tetragonal K2CdGeS4 in I-42m, no. 121 / r2SCAN meta-GGA / electron effective mass: 0.58 m_e
Ga2BAs2Sb in Imm2 / r2SCAN+D3(BJ)+SOC / electron effective mass: 0.18 m_e
monoclinic Cs2Na2Mg3CdSb4 in Cm, no. 8 / DFT (PBEsol) / electron effective mass: 0.18 m_e
YScN2 in I41/amd / r2SCAN+D3(BJ)-ATM / electron effective mass: 0.21 m_e
tetragonal Cd2TeSe in P-4m2, no. 115 / BLYP (remark: doubtful: the gap is so narrow that the bands may be inverted) / electron effective mass: 0.03 m_e
rhombohedral aluminum trichloride in R-3, no. 148 / r2SCAN+rVV10 / electron effective mass: 1.21 m_e
monoclinic bismuth thiobromide in P2_1/m, no. 11 / TASK / electron effective mass: 0.45 m_e
orthorhombic Mg2Cd2SeTe3 in Amm2, no. 38 / DFT-LDA / electron effective mass: 0.12 m_e
NaLiMnI3Br in P1 / r2SCAN+rVV10 (remark: doubtful) / electron effective mass: 3.94 m_e
orthorhombic PbGeSn2Se3Te in Amm2, no. 38 / HSE06 hybrid DFT / electron effective mass: 0.23 m_e
orthorhombic BaSn2Te3 (barium tin telluride) in Pmc2_1, no. 26 / DFT-LDA / electron effective mass: 0.18 m_e
orthorhombic Ca2MgAsSb in Cmc2_1, no. 36 / DFT (PBEsol) / electron effective mass: 0.30 m_e
monoclinic calcium pyrovanadate in C2/m, no. 12 / DFT (PBEsol) / electron effective mass: 1.92 m_e
Cd4Hg2Se5Te in Cm / r2SCAN meta-GGA (remark: doubtful: the gap is so narrow that the bands may be inverted) / electron effective mass: 0.04 m_e
4H-zinc(II) sulfide / DFT (PBEsol) / electron effective mass: 0.17 m_e; vs measured: ZnS (hexagonal (C6v)): electron mass 0.28 m_e (single crystal)
orthorhombic MgAg2SiS4 in Fmm2, no. 42 / DFT-LDA / electron effective mass: 0.21 m_e
Zn5S2Te3 in I-4m2 / HSE12s / electron effective mass: 0.15 m_e
Zr4S3OH4Br4 in R3m / rMS-RPBEl / electron effective mass: 1.75 m_e
Y2CI2 in P-3m1, sheet, 1 layer / HSE12s+SOC / electron effective mass: 0.35 m_e
LaAgSe2O8 in P-3m1 / r2SCAN meta-GGA / electron effective mass: 0.53 m_e
monoclinic Mg2GeSiO6 in Cc, no. 9 / DFT (PBEsol) / electron effective mass: 0.41 m_e
monoclinic Be2HgZn3S6 (beryllium mercury zinc sulfide) in C2, no. 5 / r2SCAN meta-GGA / electron effective mass: 0.29 m_e
BaPbAl4O8 in Pm / DFT (PBEsol) / electron effective mass: 0.53 m_e
monoclinic Ba2SiS5 in Cm, no. 8 / MVS (remark: doubtful) / electron effective mass: 1.01 m_e
orthorhombic sodium cyanide in Pnma, no. 62 / DFT-LDA (remark: doubtful) / electron effective mass: 1.62 m_e
rhombohedral arsenic(III) telluride, two-dimensional (2D) nanosheet, layer count 2 / HSE06+D3 / electron effective mass: 0.07 m_e
monoclinic MgHgCd6S4Se4 in Pm, no. 6 / DFT (PBEsol) / electron effective mass: 0.08 m_e
hexagonal zirconium(IV) selenide in P6_3mc, no. 186, two-dimensional (2D) nanosheet, layer count 2 / TASK / electron effective mass: 0.43 m_e
orthorhombic HfZr7N8O4 in Imm2, no. 44 / DFT (PBEsol) (remark: doubtful: it relaxed to a cell whose proportions differ from the given one's by over 8%) / electron effective mass: 0.32 m_e
CaCoF4 in I41/a / DFT-LDA (remark: doubtful) / electron effective mass: 7.77 m_e
trigonal CsZnInCl6 (cesium zinc indium chloride) in P312, no. 149 / r2SCAN meta-GGA / electron effective mass: 0.79 m_e
tetragonal oxovanadium(V) phosphate in P4/nmm, no. 129 / r2SCAN+D3(BJ) / electron effective mass: 2.13 m_e